Simulation summary

TiAuF6 (C2/m) by r2SCAN+U+rVV10 => hole density of states mass 14 m_e, effective density of valence states at 300 K 1.4e+21 per cm³, distance to the next valence band of its spin 0.53 eV
LuH2Br (R-3m) by r2SCAN+rVV10 shifted to the HSE06 gap => refractive index at long wavelengths 2.29, electronic permittivity 5.26, refractive index at 589 nm 2.44, birefringence at long wavelengths 0.145, birefringence at 589 nm 0.242, onset of direct absorption at 1 per μm 2.74 eV